First-principles data

Within PBEsol+SOC, PbIrBa [P4/nmm] (under 2 GPa) is found to have a calculated electronic band gap of 0.00 eV.